Calculations on the Cd₄MgSe₅(100) surface (space group No. 82) (9.6 Å slab) with HSE06 yield a calculated smallest direct gap of 1.716 eV.
Calculations on a neutral O vacancy (V_O) (site 1 of 2) in Cr₂NiO₆Ti (space group No. 146) (relative to the pure elements, supercell of 40 atoms) with r2SCAN yield a formation energy of 5.6 eV.
Calculations on the Br₄Cl₂PdRb₂(101) surface (space group No. 139) (11.8 Å slab) with r²SCAN+rVV10 yield a surface energy of 0.2 J/m2.
With r2SCAN, we obtain for the RhS₄Ti₂(110) surface (space group No. 12) (9.7 Å slab) a work function of 5.0 eV.